Calculated properties

We ran PBEsol on CuIn4Ni (P4/mmm) (using the NiAuIn4 cell parameters) and found that its density of electronic states g(E) within roughly 0.2 eV on either side of the Fermi level is 0.387 states/eV per atom.
We ran PBEsol on CdAlSbSe (R3m) and found that its c13 is 32.09 GPa, its c33 is 95.45 GPa, its c44 is 19.09 GPa, its Poisson's ratio (Voigt–Reuss–Hill average) is 0.312, its polycrystalline longitudinal elastic wave velocity vl is 4.060 km s⁻¹ and its transverse wave speed cT in a polycrystalline solid is 2.123 km s⁻¹.